First-principles data

| crystal | symmetry | theory | remark | result |
|---|---|---|---|---|
| Mg3Hg2SSe4 | R3m | r2SCAN | - | hole effective mass (harmonic mean over directions) 0.225 mₑ |
| tetragonal Al2 Au1 Na1 Se4 | I-4, #82 | PBEsol | - | hole effective mass (harmonic mean over directions) 1.362 mₑ; maximum zone-centre vibrational frequency of the computational cell 356.3 cm⁻¹ |
| trigonal Cu2 O4 Sc1 Y1 | P-3m1, #164 | r2SCAN | doubtful | hole effective mass (harmonic mean over directions) 4.672 mₑ |
| rhombohedral Ca1 O6 Sc2 Sn1 | R3, #146 | LDA | - | hole effective mass (harmonic mean over directions) 2.813 mₑ |
| orthorhombic ordered Hg$_{0.5}$Zn$_{0.5}$Se | Pmc2$_{1}$, #26 | r²SCAN+SOC | - | hole effective mass (harmonic mean over directions) 0.109 mₑ |
| rhombohedral O6 Pb1 Sc2 Sn1 | R3, #146 | optB88-vdW | - | hole effective mass (harmonic mean over directions) 3.055 mₑ |
| monoclinic Cd1 Pb2 S1 Se1 Te1 | Cm, #8 | r²SCAN+SOC | - | hole effective mass (harmonic mean over directions) 0.270 mₑ |
| orthorhombic Ir3 Li3 Si2 Sn1 Ti3 | Imm2, #44 | PBEsol | doubtful | hole effective mass (harmonic mean over directions) 0.853 mₑ |
| tetragonal K1 Li1 Mg1 S2 | I-4m2, #119 | TASK | - | hole effective mass (harmonic mean over directions) 1.236 mₑ |
| BaIn2TeSe3 | C2 | rev-vdW-DF2 | doubtful | hole effective mass (harmonic mean over directions) 0.904 mₑ |
| tetragonal Ba1 F1 Se2 Y1 | P4/mmm, #123 | r²SCAN+D3(BJ) | - | hole effective mass (harmonic mean over directions) 0.467 mₑ |
| monoclinic Ca1 K2 S4 Sn2 | C2/m, #12 | PBEsol | - | hole effective mass (harmonic mean over directions) 0.717 mₑ; G$_{VRH}$ 11.10 GPa; polycrystalline Young's modulus (Hill) 28.06 GPa; Poisson's ratio (Hill) 0.264; longitudinal sound velocity v$_{l}$ (polycrystalline) 3.408 km s⁻¹ |